Computed values

At the PBE+D3(BJ) level, W3MoTe8 [Pm] (at 8 GPa) shows an a of 6.170 Å, a b of 3.405 Å, a lattice parameter c of 12.62 Å, a theoretical density of 10.45 g/cm³, a mean nearest-neighbor separation of 2.701 Å and a d_min(W–first shell) of 2.679 Å. At the DFT (PBEsol) level, ZrNb4VN6 [P3m1] (at 8 GPa) shows a relative change in volume ΔV/V0 of -2.347 %.